DFT results

Compound & Space group & Case & Functional & Remark & Log10 of the vacancies per host atom needed to trap half of the F (100 °C) & Log10 of the vacancies per host atom needed to trap half of the F (400 °C) & Log10 of the vacancies per host atom needed to trap half of the F (800 °C) \\
\hline
Ti2AlC & P63/mmc & V_Ti–F complex & r2SCAN & not checked against measurements; the lone vacancy reconstructs, with one Al atom moved from its own site to a site of Ti & -25.8 & -14.3 & -9.0 \\
PtAl2 & Fm-3m & V_Al–F complex & r2SCAN & not checked against measurements; the lowest interstitial has a host atom off its site, which may take a high barrier to reach; in the undisturbed crystal it would dissolve less, bind to vacancies more strongly and perhaps move faster & -5.3 & -3.0 & -1.9 \\